Al5Bi2As2Sb (space group #160) | DFT-r2SCAN | formation energy per atom: -0.25 eV/atom
TaSi3Ge4 (space group #160) | rSCAN (remark: doubtful: it includes the strain energy of another functional's geometry) | formation energy per atom: 0.33 eV/atom
Mn2OsAl3 (space group #123) | MACE-MPA-0 (machine-learned potential) | formation energy per atom: -0.32 eV/atom
Ag2TlBSe4 (space group #82) | WC (remark: doubtful: it includes the strain energy of another functional's geometry) | formation energy per atom: -0.10 eV/atom
ZrCuSiAs-type LaZnAsO | LAK (remark: doubtful: it includes the strain energy of another functional's geometry) | formation energy per atom: -2.10 eV/atom
SrGaSi (space group Pmmm) | DFT-r2SCAN | formation energy per atom: -0.56 eV/atom
Ba2MgF6 (space group P-3m1) | DFT-HSE06 | formation energy per atom: -3.91 eV/atom
SrCO3 (space group R3m) | DFT-HSE06 | formation energy per atom: -2.36 eV/atom; vs lab value: SrCO3 (strontianite, Pnma): formation enthalpy = -291.9 kcal/mol (298 K)
Pb6SnTe7 (space group R-3m) | SOGGA11 (remark: doubtful: it includes the strain energy of another functional's geometry) | formation energy per atom: -0.47 eV/atom
Hf5NbPd2 (space group #139) | SevenNet-l3i5 (machine-learned potential) | formation energy per atom: -0.42 eV/atom
Y4Zr4PbSb3 (space group #107) | DFT-r2SCAN | formation energy per atom: -0.87 eV/atom
IrCu (space group #99) | PET-OMat-S (machine-learned potential) | formation energy per atom: 0.12 eV/atom
HfAu2 (space group #139) | PET-OMAD-S (machine-learned potential) | formation energy per atom: -0.62 eV/atom
ordered ZrS1.25Se0.75 (space group #6) | r2SCAN+rVV10 | formation energy per atom: -1.76 eV/atom
SrTiP2O8 (space group #147) | SevenNet-l3i5 (machine-learned potential) | formation energy per atom: -2.70 eV/atom
SrIrCuZn (space group R3m) | DFT-r2SCAN | formation energy per atom: -0.25 eV/atom